Crystal & Symmetry & Theory & Gain of the lowest order found, collinear or not, over the try's own [meV per magnetic atom] & Gain of a non-collinear order with the crystal held [meV per magnetic atom] & Gain of a non-collinear order over the lowest collinear one [meV per magnetic atom] & Gain of a non-coplanar order over the lowest flat or collinear one [meV per magnetic atom] & Magnetisation with spins free to turn [T] & Net moment per magnetic atom with spins free to turn [μB] \\
\hline
Bi2Fe4O9 & Pbam & r2SCAN+U & 5.5 & 6.4 & 5.5 & 0.0 & 0.00 & 0.00 \\